Computed values

LaFe4Sb12 (space group Im-3), neutral Fe vacancy, 34-atom cell, from the pure elements | PBE | ΔE_f 1.20 eV
ordered In0.6Ga0.4As (space group Cm), neutral In-on-As antisite (In_As) (site 5 of 5), 30-atom cell, from the pure elements | PBEsol | ΔE_f 1.81 eV